Task: estimate the DFT-HSE06 result for In4 Ir1 (Im3̄m).
Answer: minimum optical phonon frequency ω_min at the Γ point (imaginary modes negative) -28.62 cm^-1